Sb2Se2S (P2_1/m, monoclinic) by r2SCAN+rVV10 => mean atomic volume 28.7 Å3/atom
InAcO3 (Pnma, orthorhombic) by DFT-r2SCAN => heat of formation -2.79 eV/atom
LaFeB4 (Cmmm), no spin by DFT-r2SCAN => mean atomic volume 10.7 Å3/atom
Cr(OH)2 (I4_122, tetragonal) by HSE06, on r2SCAN's cells => rate of change of the HSE06 band gap with pressure 30.2 meV per GPa
C15 TaCo2 (Fd-3m, cubic) by DFT-r2SCAN => shear modulus G 101.1 GPa, Young's modulus (Y) 264 GPa
LiCl·6H2O (I-4, tetragonal) by r2SCAN+D3 => mean atomic volume 7.3 Å3/atom
TlCl2 (I41/a) by DFT-r2SCAN => heat of formation -1.01 eV/atom
Sc2IrPt (Fm-3m, cubic) by DFT-PBE => net spin moment 0.00 μ_B/atom
Ca2YNbO6 (R-3, rhombohedral) by r2SCANh => calculated energy gap 5.32 eV
LuFe2Ge2 (P4/nmm) by DFT-r2SCAN => net spin moment 0.00 μ_B/atom
V2B2O5 (P-1) by r2SCAN+U => site magnetic moment (max.) 2.26 μ_B, magnetic polarization J 0.00 T, energetic preference for ferromagnetism over the lowest-lying alternative ordering -65 meV per magnetic atom
LiTiO(AsO4) (lithium titanyl arsenate) (Aem2, orthorhombic) by DFT-HSE06 => calculated smallest direct band-gap energy E_g,dir 5.76 eV